Computed values

Q: What does RPBE give for a lone Hf adatom on stepped Pt(111) at the B step (triangular microfacet) (remark: the same calculation in r2SCAN+rVV10 missed its lab check on barriers; a lower route may have been missed; the adatom is metastable, as it's lower once it enters or rearranges the surface; the program warned about an electronic state)?
A: The E_a for step descent by hopping (initial state at the upper step edge) is 0.728 eV, the step-down diffusion barrier via atomic exchange, relative to the upper-edge site is 0.060 eV and the Ehrlich–Schwoebel barrier for exchange (step-descent saddle energy minus terrace saddle energy) is 0.274 eV.

Task: estimate the harmonic transition-state theory on rev-vdW-DF2 result for Si2H6* → 2 SiH3* at the Si-terminated TaSi2(10-12) surface covered beforehand by 7.9 CH3O per square nanometre (lateral cell area: 1.53 nm²) (remark: this method missed its lab check on clean surfaces' barriers; the surface itself rearranges; the layer rearranges into a lower form than its reference; an adsorbed state may be short-lived; it may split as it lands; the layer has a lower arrangement that the search missed; counts from the reactant's rearranged layer; the top may be too high, as its layer is in a higher form than the reactant's; the search may have missed a lower arrangement of the layer; may include a further rebuilding of the surface).
Answer: log10 of the forward rate coefficient in s⁻¹ at 200 °C -10.4, log10 of the forward rate coefficient in s⁻¹ at 300 °C -6.9 and log10 of the forward rate coefficient in s⁻¹ at 400 °C -4.5

Q: What does PBEsol give for Si diffusion along the Σ7 (21-30)[0001] symmetric tilt grain boundary in hcp Ru (remark: the same calculation in r2SCAN missed its lab check; may depend on the cell's width)?
A: The activation energy for migration of the Si interstitial or interstitialcy along [4-510] is 3.68 eV.

Task: estimate the RPBE result for C diffusion along the coincidence interface of Cu(111) with N-terminated wurtzite AlN(000-1) (13:9 heterointerface supercell, azimuthal angle 13.9°, misfit strain of -2.2% and -2.2% accommodated in AlN) (remark: the same calculation in r2SCAN missed its lab check; an idealized interface; the cell's two interfaces act on each other across the thin layer).
Answer: interstitial C migration energy along [-101] 0.56 eV and interstitial C migration energy along [1-21] 0.56 eV